When KScMg2F8 (Cm) is calculated with PET-MAD-S 1.6 (machine-learned potential), the minimum optical phonon frequency ω_min at the Γ point (imaginary modes negative) is -100.1 cm^-1.

When BiCu (P6₃/mmc) (+1.2% uniaxial strain along [1-100]) is calculated with PBEsol, the minimum optical phonon frequency ω_min at the Γ point (imaginary modes negative) is 63.01 cm^-1.

We ran rigid-ion Morse (force field) on BaCaSn2O6 (P4/mmm) and found that its minimum optical phonon frequency ω_min at the Γ point (imaginary modes negative) is -63.53 cm^-1.

When Li₆AsO₅Cl (F-43m) is calculated with PBEsol, the minimum optical phonon frequency ω_min at the Γ point (imaginary modes negative) is -103.5 cm^-1 and the orientationally averaged electronic relative permittivity εr,∞ is 2.927.

We ran PET-OMAD-S+D3(BJ) (machine-learned potential) on BiAsSe₂Te (R3m) and found that its minimum optical phonon frequency ω_min at the Γ point (imaginary modes negative) is 58.51 cm^-1.

When HfZrO4 (P-4m2) (+2.4% shear strain between [001] and [110]) is calculated with PBEsol, the minimum optical phonon frequency ω_min at the Γ point (imaginary modes negative) is 99.98 cm^-1 and the orientationally averaged electronic relative permittivity εr,∞ is 5.360.

When Al₂NaP (P6₂22) is calculated with PET-OMat-S (machine-learned potential) (remark: doubtful: it relaxed to a cell whose proportions differ from the given one's by over 8%), the minimum optical phonon frequency ω_min at the Γ point (imaginary modes negative) is -101.8 cm^-1.

We ran r2SCAN on B19′ TiNi (-4.5% biaxial strain in the (010) plane, other dimensions held) and found that its minimum optical phonon frequency ω_min at the Γ point (imaginary modes negative) is 167.4 cm^-1.